Simulation summary

We ran LAK on r2SCAN geometries on an O atom (bonded to 1 In, 1 Ga and 2 Zn; 2.62 Å from the defect) at an O vacancy holding one H (charge -1; as H on metal; the missing O was bonded to 1 In, 1 Ga and 1 Zn; nearest metals In at 1.7 Å, Zn at 1.8 Å, Ga at 2.3 Å, In at 3.7 Å and In at 4.2 Å) in low-density a-InGaZnO4 (ρ = 4.75 g/cm³) (remark: such values missed their lab check; a learned potential made the glass; metals trap two of the electrons, and in HSE06 such forms are almost never as stable as charge +1) and found that its ¹⁷O quadrupolar coupling constant C_Q is -1.72 MHz.